Simulation summary

* In₂RhBa in Cmcm, at the r2SCAN equilibrium geometry, lattice constants ordered a < c < b: PBEsol + Boltzmann transport with a constant relaxation time (remark: the same calculation in r2SCAN missed its lab check on Hall coefficients for a constant mean free path) ordinary Hall effect (OHE) coefficient in a weak a-axis magnetic field at 295 K (negative for electrons) -1.28 ×10⁻¹⁰ m³/C, ordinary low-field Hall coefficient RH for B ∥ b at 295 K (negative for electrons) 4.59 ×10⁻¹⁰ m³/C, low-field ordinary Hall coefficient RH at 295 K for B ∥ c 1.79 ×10⁻¹⁰ m³/C, directionally averaged low-field Hall coefficient R0 at T = 295 K 1.70 ×10⁻¹⁰ m³/C
* Ru₇B₃ in P6₃mc, r2SCAN-relaxed structure: HSE06 + Boltzmann transport with a constant mean free path (remark: the same calculation in r2SCAN missed its lab check) ordinary Hall effect (OHE) coefficient in a weak a-axis magnetic field at 295 K (negative for electrons) -0.013 ×10⁻¹⁰ m³/C, low-field ordinary Hall coefficient RH at 295 K for B ∥ c 5.86 ×10⁻¹⁰ m³/C, directionally averaged low-field Hall coefficient R0 at T = 295 K 1.94 ×10⁻¹⁰ m³/C
* InPt in C2/m, r²SCAN geometry, b < c < a setting: r2SCAN + Boltzmann transport with a constant mean free path (remark: this method missed its lab check; the bands' parts of the mean Hall coefficient nearly cancel, so unequal scattering could change even its sign; so anisotropic that a polycrystal's value can lie far from the mean) directionally averaged low-field Hall coefficient R0 at T = 295 K 0.086 ×10⁻¹⁰ m³/C
* Li3Pb in Fm-3m: RPBE + Boltzmann transport with electron-phonon scattering (remark: the same calculation in r2SCAN missed its lab check on Hall coefficients for a constant mean free path) ordinary Hall effect (OHE) coefficient at 295 K (weak field, negative for electrons) 3.56 ×10⁻¹⁰ m³/C, 295 K carrier Hall mobility (phonon scattering only) 21 cm²/(V s)
* Pt₂YSi₂ in P4/nmm, r2SCAN-relaxed structure: r2SCAN + Boltzmann transport with a constant relaxation time (remark: this method missed its lab check on Hall coefficients for a constant mean free path) ordinary Hall effect (OHE) coefficient in a weak a-axis magnetic field at 295 K (negative for electrons) 1.60 ×10⁻¹⁰ m³/C, low-field ordinary Hall coefficient RH at 295 K for B ∥ c 0.104 ×10⁻¹⁰ m³/C, directionally averaged low-field Hall coefficient R0 at T = 295 K 1.10 ×10⁻¹⁰ m³/C
* Ru₂LaGe₂ in I4/mmm, r2SCAN-relaxed structure: r2SCAN + Boltzmann transport with a constant mean free path (remark: this method missed its lab check; so anisotropic that a polycrystal's value can lie far from the mean) ordinary Hall effect (OHE) coefficient in a weak a-axis magnetic field at 295 K (negative for electrons) 2.61 ×10⁻¹⁰ m³/C, low-field ordinary Hall coefficient RH at 295 K for B ∥ c 2.90 ×10⁻¹⁰ m³/C, directionally averaged low-field Hall coefficient R0 at T = 295 K 2.71 ×10⁻¹⁰ m³/C
* CdRuLa₄ in F4̄3m, r2SCAN-relaxed structure: r2SCAN + Boltzmann transport with a constant mean free path (remark: this method missed its lab check; the bands' parts of the mean Hall coefficient nearly cancel, so unequal scattering could change even its sign) ordinary Hall effect (OHE) coefficient at 295 K (weak field, negative for electrons) -0.298 ×10⁻¹⁰ m³/C
* PdZr₂H₂ in I4/mmm, r2SCAN-relaxed structure: PBEsol + Boltzmann transport with a constant relaxation time (remark: the same calculation in r2SCAN missed its lab check on Hall coefficients for a constant mean free path) ordinary Hall effect (OHE) coefficient in a weak a-axis magnetic field at 295 K (negative for electrons) -0.932 ×10⁻¹⁰ m³/C, low-field ordinary Hall coefficient RH at 295 K for B ∥ c 0.482 ×10⁻¹⁰ m³/C, directionally averaged low-field Hall coefficient R0 at T = 295 K -0.460 ×10⁻¹⁰ m³/C
* Heusler SnPt₂Sc, r2SCAN-relaxed structure: r2SCAN + Boltzmann transport with a constant mean free path (remark: this method missed its lab check; the lattice has imaginary phonons at 295 K in one or more functionals; the bands' parts of the mean Hall coefficient nearly cancel, so unequal scattering could change even its sign) ordinary Hall effect (OHE) coefficient at 295 K (weak field, negative for electrons) 0.129 ×10⁻¹⁰ m³/C
* Ga₂NiSc in Cmcm, at the r2SCAN equilibrium geometry, lattice constants ordered a < c < b: PBEsol + Boltzmann transport with a constant mean free path (remark: the same calculation in r2SCAN missed its lab check) ordinary Hall effect (OHE) coefficient in a weak a-axis magnetic field at 295 K (negative for electrons) 1.33 ×10⁻¹⁰ m³/C, ordinary low-field Hall coefficient RH for B ∥ b at 295 K (negative for electrons) 6.43 ×10⁻¹⁰ m³/C, low-field ordinary Hall coefficient RH at 295 K for B ∥ c 2.63 ×10⁻¹⁰ m³/C, directionally averaged low-field Hall coefficient R0 at T = 295 K 3.46 ×10⁻¹⁰ m³/C
* Tl in P63/mmc, r2SCAN structure: LAK + Boltzmann transport with a constant relaxation time (remark: the same calculation in r2SCAN missed its lab check on Hall coefficients for a constant mean free path) ordinary Hall effect (OHE) coefficient in a weak a-axis magnetic field at 295 K (negative for electrons) -1.21 ×10⁻¹⁰ m³/C, low-field ordinary Hall coefficient RH at 295 K for B ∥ c -0.744 ×10⁻¹⁰ m³/C, directionally averaged low-field Hall coefficient R0 at T = 295 K -1.05 ×10⁻¹⁰ m³/C
* Ni₂LuB₂C in I4/mmm, r2SCAN-relaxed structure: HSE06 + Boltzmann transport with a constant relaxation time (remark: the same calculation in r2SCAN missed its lab check on Hall coefficients for a constant mean free path) ordinary Hall effect (OHE) coefficient in a weak a-axis magnetic field at 295 K (negative for electrons) -1.46 ×10⁻¹⁰ m³/C, low-field ordinary Hall coefficient RH at 295 K for B ∥ c -1.51 ×10⁻¹⁰ m³/C, directionally averaged low-field Hall coefficient R0 at T = 295 K -1.48 ×10⁻¹⁰ m³/C
* Ti2ReB2 in P4/mbm, r2SCAN structure: r2SCAN + Boltzmann transport with a constant relaxation time (remark: this method missed its lab check on Hall coefficients for a constant mean free path; a component's sign depends on the scattering that is assumed; so anisotropic that a polycrystal's value can lie far from the mean) ordinary Hall effect (OHE) coefficient in a weak a-axis magnetic field at 295 K (negative for electrons) 0.800 ×10⁻¹⁰ m³/C, low-field ordinary Hall coefficient RH at 295 K for B ∥ c 1.90 ×10⁻¹⁰ m³/C, directionally averaged low-field Hall coefficient R0 at T = 295 K 1.17 ×10⁻¹⁰ m³/C
* Zn₅Sr in Pnma, r²SCAN geometry, b < c < a setting: PBEsol + Boltzmann transport with a constant relaxation time (remark: the same calculation in r2SCAN missed its lab check on Hall coefficients for a constant mean free path; a component's sign depends on the scattering that is assumed) ordinary Hall effect (OHE) coefficient in a weak a-axis magnetic field at 295 K (negative for electrons) 1.11 ×10⁻¹⁰ m³/C, ordinary low-field Hall coefficient RH for B ∥ b at 295 K (negative for electrons) 0.179 ×10⁻¹⁰ m³/C, low-field ordinary Hall coefficient RH at 295 K for B ∥ c -1.43 ×10⁻¹⁰ m³/C, directionally averaged low-field Hall coefficient R0 at T = 295 K -0.047 ×10⁻¹⁰ m³/C
* Al8Mo3 in C2/m, r2SCAN structure, axes b < a < c: LAK + Boltzmann transport with a constant mean free path (remark: the same calculation in r2SCAN missed its lab check; its Fermi surface is small, so slight doping could change this greatly; it has a gap, or nearly one, in some functional, so may be no metal; a component's sign depends on the scattering that is assumed) directionally averaged low-field Hall coefficient R0 at T = 295 K -186 ×10⁻¹⁰ m³/C
* In₉Ni₂K in P6/mmm, r2SCAN-relaxed structure: r2SCAN with spin–orbit coupling + Boltzmann transport with a constant relaxation time (remark: the same calculation in r2SCAN missed its lab check on Hall coefficients for a constant mean free path; a component's sign depends on the scattering that is assumed) ordinary Hall effect (OHE) coefficient in a weak a-axis magnetic field at 295 K (negative for electrons) 4.62 ×10⁻¹⁰ m³/C, low-field ordinary Hall coefficient RH at 295 K for B ∥ c 8.24 ×10⁻¹⁰ m³/C, directionally averaged low-field Hall coefficient R0 at T = 295 K 5.83 ×10⁻¹⁰ m³/C